DFT results

At the scalar-relativistic ωB97M-V level, an isolated pair of neutral P and Bi atoms (lowest electronic state found, relative to the separate atoms) (remark: not checked against measurements) shows an interaction energy (0.7 Å apart) of 629.0 eV, an interaction energy (0.8 Å apart) of 384.7 eV and an interaction energy (0.9 Å apart) of 240.3 eV.

According to scalar-relativistic CCSD(T), an isolated pair of neutral N and Ar atoms (lowest electronic state found, relative to the separate atoms) (remark: not checked against measurements) has an interaction energy (0.8 Å apart) of 75.61 eV, an interaction energy (0.9 Å apart) of 44.24 eV, an interaction energy (1 Å apart) of 26.46 eV, an interaction energy (1.1 Å apart) of 16.41 eV, an interaction energy (1.2 Å apart) of 10.72 eV and an interaction energy (1.3 Å apart) of 7.471 eV.